Computed values

Crystal & Symmetry & System & Method & Remark & Result \\
\hline
gas-phase reaction Zr(vinyl)(OMe)3 → ZrH(OMe)3 + C2H2 & - & - & transition-state theory on ωB97M-V//PBE0-D3(BJ) & not checked against measurements & decadic logarithm of k∞ in s⁻¹ at a temperature of 200 °C -8.1; decadic logarithm of k∞ in s⁻¹ at a temperature of 300 °C -4.3; decadic logarithm of k∞ in s⁻¹ at a temperature of 400 °C -1.7 \\
the gas-phase dissociative electron attachment e⁻ + TeHBr → TeBr⁻ + H & - & - & B2GP-PLYP-D3(BJ)//ωB97X-D3(BJ) & not checked against measurements & thermochemical reaction threshold ΔE(0 K) 0.17 eV \\
a-InGaZnO$_{4}$ & - & O atom (neighbours Ga at 1.85 Å (which has 4 O), In at 2.10 Å (5 O), In at 2.14 Å (5 O)), defect-free, quenched sample 4, 1 eV broadening, energy scale calibrated to ZnO's measured peak & LAK with a full core hole on r2SCAN geometries & such values missed their lab check; a learned potential made the glass & O K-edge onset energy (σ = 0.25 Mb) 531.99 eV; O K-edge XAS intensity-weighted average energy (IWAE, 528–548 eV) 538.17 eV; O K-edge XAS peak position (only peak) 534.7 eV \\
surface-hydroxylated m-ZrO$_{2}$($\bar{1}$11) (4.5 OH_br/nm²) & - & O atom (in HO2; bonded to H and O, and to Zr of the surface; donating an H bond to O) of reacted H2O2 (split into HO2 (on Zr) and H (on O)), coverage 0.75 per nm² & PBEsol ΔSCF on r2SCAN+rVV10 geometries & not checked against measurements; other products may be lower; less sure, as electrons probably drifted into a level that the hole pulls down & O 1s CLS vs. gaseous H$_{2}$O$_{2}$ (O site bonded to H and O) -2.95 eV \\
surface-hydroxylated m-HfO$_{2}$($\bar{1}$11) (2.3 OH_t and 2.3 OH_br per nm²) & - & surface Hf atom (bonded to 7 O, and to F of the adsorbate; 1.9 Å below the adsorbate-free surface's top heavy atom) beside intact adsorbed WF6, coverage 0.76 per nm² & PBEsol ΔSCF on r2SCAN+rVV10 geometries & its lab check passed, but had no case like this; less sure for a transition metal in a compound & XPS chemical shift of Hf 4f7/2 from the substrate component 0.38 eV \\
the first transition state in the aqueous cleavage of the Si-O bond of Si(OH)2F-OSi(OH)3 (a cluster model of SiO2) by OH⁻ & - & no further explicit waters, etchant at 1 mol/L, associative path; at this point: Si-O forms and H transfer & B3LYP-D4/C-PCM & - & distance between the central Si and the leaving O 1.640 Å; absolute value of the imaginary frequency 160 cm-1; bond-forming Si–O distance 2.080 Å; angle between the incoming and leaving groups at the reaction center 86 degrees \\
TiO$_{2}$ in the anatase structure with 1 interstitial Be accompanying 1 Be-for-Ti substitution per 8 formula units & - & lowest arrangement found, stress-free, space group P1, the ideal anatase cell's axes a ≤ b & DFT (PBEsol) & not checked against measurements & lattice constant a 3.765 Å; unit cell parameter b 3.793 Å; unit-cell dimension c 9.519 Å; V/Z 33.98 Å3; largest absolute difference between a cell angle and 90° 0.9 degrees \\
gas-phase dissociative electron attachment e⁻ + BHEt → BH + C2H5⁻ & - & - & CCSD(T)//ωB97X-D3(BJ) & not checked against measurements & thermochemical reaction threshold ΔE(0 K) 3.52 eV \\
clean Cu$_{2}$O(111) & - & vacancy left by removing a top Cu atom (originally bonded to 1 O) and putting 1 H in its place, 1.24 nm² cell & r2SCAN+rVV10 & not checked against measurements; its electronic state is in doubt & change in energy once the other metal atoms can change sites -0.21 eV \\
CH$_{3}$C(CH)CHC(CH$_{3}$)CH$_{2}$O adsorbate on Ru(0001) & - & - & rev-vdW-DF2 & - & minimum bond length from adsorbed-species carbon to surface ruthenium 2.06 Å; minimum bond length from adsorbed-species hydrogen to surface ruthenium 1.96 Å; minimum bond length from adsorbed-species oxygen to surface ruthenium 2.10 Å; intra-adsorbate C–H bond length 1.16 Å; longest intra-adsorbate C-C bond length 1.53 Å; intra-adsorbate C–O bond length 1.43 Å \\
MeCHO adsorbed on hydroxylated anatase TiO2(001), with 4.7 terminal OH per nm² & - & coverage 0.78 per nm², reacted: C2H5O2 (with OH from the surface, on Ti) & rev-vdW-DF2//r2SCAN+rVV10 & not checked against measurements; the real surface's reconstruction is left out; other products may be lower & energy of reactive adsorption from the gas phase, negative for exothermic adsorption -0.79 eV \\
cubic SrTiO3 & Pm-3m & In on Ti's site, with the pure elements as reservoirs & rev-vdW-DF2 with HSE06 band edges & not checked against measurements & ΔH$_{f}$ (E$_{F}$ = E$_{VBM}$ + E$_{g}$/2) 6.30 eV; defect charge state q (E$_{F}$ at midgap) -1 e \\